r2SCAN meta-GGA gives vacancy-mediated migration of Rh in NiAl in Pm-3m (on Ni's site, paired with a vacancy of Ni) (remark: not checked against measurements; activation energies built on it missed their lab check) an activation energy for migration in three dimensions of 3.18 eV and a highest transition-state energy among the impurity hops, referenced to the ground-state impurity–vacancy complex of 3.18 eV.

r2SCAN+rVV10 predicts that the reaction O-H* + Ru(tmm)(CO)3 → O-Ru(CO)3(tmm·H)* (Ru(tmm)(CO)3 = tricarbonyl(trimethylenemethane)ruthenium) at a full inhibitor layer of acetic acid (bound by AcOH + OH* → C2H3O2* + H2O; 3.4 per nm²) on amorphous SiO2 film surface with an areal OH density of 4.1/nm² (1.45 nm² cell) (remark: an unconfirmed saddle; one patch of a glass that a learned potential made; the slab has a lower form) has a Bader charge on the reacting O atom in the transition state of -1.53 e, a Bader charge on the reacting H atom in the transition state of 0.37 e, a Bader charge on the reacting Ru atom in the transition state of 0.94 e and a Bader charge on the reacting C atom in the transition state of -0.28 e.

transition-state theory on rev-vdW-DF2//r2SCAN+rVV10 predicts that the reaction Ru(chd)(CO)3 → C9H7O3Ru* + H* (by C-H scission, on the surface's metal atoms; Ru(chd)(CO)3 = tricarbonyl(1,3-cyclohexadiene)ruthenium) at a full inhibitor layer of butylphosphonic acid (bound by BuPO3H2 → PC4H10O3* + ½ H2; 5.6 per nm²), less one molecule per cell, on bare TiN(100) (1.78 nm² cell, gas at 10 Pa) (remark: not checked against measurements; from a constrained structure, not a true saddle; with estimated vibrations) has an Arrhenius activation energy of the surface reaction starting from the adsorbed state at 250 °C of 3.68 eV, a log10(k/s⁻¹) from the adsorbed state at 250 °C of -23.1 and a decadic logarithm of the reaction probability per incident molecule at 250 °C of -37.8.

r2SCAN-D4//ωB97X-D3(BJ) predicts that the gas-phase dissociative ionization e⁻ + AsH(vinyl) → As(vinyl)⁺ + H + 2 e⁻ (remark: not checked against measurements) has a thermochemical threshold at 0 K of 11.29 eV.

scalar-relativistic r2SCAN gives the Xe + Cs system (two neutral atoms in free space) (lowest electronic state found, classical scattering by the repulsive part of the potential, Xe striking Cs at rest, by laboratory energy) (remark: not checked against measurements) a nuclear stopping cross-section Sn(E) at E = 199 eV of 710 eV Å², a nuclear stopping cross-section Sn(E) at E = 596 eV of 1250 eV Å², a nuclear stopping cross-section Sn(E) at E = 1988 eV of 2210 eV Å² and a nuclear stopping cross-section Sn(E) at E = 5964 eV of 3450 eV Å².

transition-state theory on rev-vdW-DF2//r2SCAN+rVV10 gives the reaction [C6H6N]* + HfCp(NMe2)3 → NMe2* + [C6H6N]Hf(C5H5)(NMe2)2 (HfCp(NMe2)3 = (cyclopentadienyl)tris(dimethylamido)hafnium) at a full inhibitor layer of aniline (bound by aniline → C6H6N* + ½ H2; 5.4 per nm²), less one molecule per cell, on bare Cu(111) (1.48 nm² cell, gas at 10 Pa) (remark: not checked against measurements; a higher saddle may lie on the way; a surface atom is drawn up, over an unknown barrier; an inhibitor lifts off the surface, over an unknown barrier; from a constrained structure, not a true saddle; the true top may be higher; with estimated vibrations) a log10 of the site-normalized net reaction rate in s⁻¹ at 150 °C, with competing channels neglected of -29.1, a log10 of the site-normalized net reaction rate in s⁻¹ at 250 °C, with competing channels neglected of -24.0 and a log10 of the site-normalized net reaction rate in s⁻¹ at 350 °C, with competing channels neglected of -20.6.

ωB97X-D3(BJ) gives gaseous Mg(EtCp)2 (name: bis(ethylcyclopentadienyl)magnesium) a shortest central atom–ligand distance d(Mg–C) of 2.315 Å, a longest center-to-ligand Mg–C distance of 2.334 Å and a EtCp-Mg-EtCp angle of 178 degrees.

RPBE//r2SCAN+rVV10 predicts that the removal of one surface atom as InBr3(g) on originally adsorbate-free amorphous InGaZnO4 following an uptake of 12.0 HBr per nm² (1.16 nm² cell) (remark: not checked against measurements; a rebuilt layer, which a real surface needn't reach; an upper bound; one patch of a glass that a learned potential made) has a ΔE_removal at the most favorable site found, with any ligands drawn from the surface of 1.11 eV.

scalar-relativistic r2SCAN gives an isolated system of two neutral oxygen atoms (lowest electronic state found, head-on collision, by centre-of-mass energy) (remark: not checked against measurements) a minimum internuclear distance at a collision energy of 3000 eV of 0.1376 Å.

scalar-relativistic r2SCAN gives the Mn + Tc system (two neutral atoms in free space) (lowest electronic state found, classical scattering by the repulsive part of the potential, by centre-of-mass energy) (remark: not checked against measurements) a MTCS at 100 eV of 3.54 Å², a MTCS at 300 eV of 2.32 Å², a MTCS at 1000 eV of 1.35 Å² and a MTCS at 3000 eV of 0.712 Å².

r2SCAN + Boltzmann transport with a constant mean free path predicts that ScOsGe in P-62m (r2SCAN structure) (remark: this method missed its lab check; may not be converged; the bands' parts of the mean Hall coefficient nearly cancel, so unequal scattering could change even its sign; so anisotropic that a polycrystal's value can lie far from the mean; numerically unsure, as it hardly conducts in one direction) has a 295 K Hall concentration (unsigned, from the mean Hall coefficient) of 1.20 ×10²² cm⁻³.

RPBE on rescaled r2SCAN geometries predicts that the bound Cl–vacancy pair, with the vacancy on the Ru site, in RuAl in Pm-3m (Cl next to 8 Al and 3 Ru, including the vacancy's formation, Cl taken from HCl with release of H2, removed Ru referred to the pure element) (remark: not checked against measurements) has a dissolution energy neglecting zero-point vibrations of 4.02 eV and a solution energy including r2SCAN zero-point energy of 4.00 eV.

PBEsol on HSE06 geometries gives a Si vacancy paired with H at an interstitial site in c-Si (charge -1, spin 1, about C3v symmetry, nucleus: Si with 4 Si at 2.36 Å, 3.95 Å from the atom with the most spin, mean of 3 alike) (remark: the ground state is unsure) a spin density integrated over the atom's Voronoi cell of 0.025 electrons.

PBEsol ΔSCF on r2SCAN+rVV10 geometries gives an O atom (bonded to O and 3 Mg of the surface) of reacted atomic O (turned into HO2 (with OH from the slab, on Mg)) on (111) facet of MgO, hydroxylated to 13.1 bridging OH per nm² (coverage 1.09 per nm²) (remark: other products may be lower; less sure, as electrons probably drifted into a level that the hole pulls down) an O 1s binding energy (referenced to the vacuum level of the adsorbate-free surface, calibrated to one measured line) of 534.97 eV and an O 1s BE shift from the substrate signal of 2.61 eV.

B2GP-PLYP-D3(BJ)//ωB97X-D3(BJ) predicts that gaseous POBr3 (name: tribromooxophosphorus) (remark: not checked against measurements) has a vertical ionization energy of 11.27 eV, an adiabatic ionization energy of 10.69 eV, a vertical electron affinity EA_v of 0.97 eV, an electron affinity (adiabatic) of 2.26 eV and an anion VDE of 3.33 eV.

HSE06-D3(BJ)//r2SCAN+rVV10 gives the reaction Ga(CF3COO)* + CF3COOH(g) → Ga(CF3COO)2* + H* (on O) at a top Ga atom (originally bonded to 3 O) on bare (010) surface of β-Ga2O3 (1.37 nm² cell) (remark: not checked against measurements; a state may be metastable; the surface is metastable, as it has a lower form) a reaction energy of the ligand's uptake of -2.96 eV.